Simulation summary

Q: What does r²SCAN give for an O atom (bonded to 3 Ga; 3.68 Å from the defect) at interstitial H (charge +1; as a hydroxyl; nearest metals Ga at 2.4 Å, Ga at 2.4 Å, Ga at 2.8 Å, Zn at 2.9 Å and Ga at 3.0 Å) in amorphous Ga-Zn mixed oxide with a molar Ga-to-Zn ratio of 5:1 (remark: not checked against measurements; a learned potential made the glass; without the cell's charged background, about 0.2 eV higher per unit of positive charge; with the core hole its sign may differ)?
A: The initial-state chemical shift of the O 1s binding energy from its mean in the defect-free film is 0.04 eV and the O 1s binding energy shift in the initial-state approximation, relative to the same atom without the defect is 0.03 eV.

Q: What does r²SCAN give for an O atom (bonded to 3 Ga; 2.93 Å from the defect) at an O vacancy (charge 0; the missing O was bonded to 3 Ga; nearest metals Ga at 1.4 Å, Ga at 1.8 Å, Ga at 2.2 Å, Ga at 3.4 Å and Ga at 3.4 Å) in amorphous In-Ga oxide (In:Ga = 1:5) (remark: not checked against measurements; a learned potential made the glass; with the core hole its sign may differ)?
A: The initial-state chemical shift of the O 1s binding energy from its mean in the defect-free film is 0.12 eV and the O 1s binding energy shift in the initial-state approximation, relative to the same atom without the defect is 0.24 eV.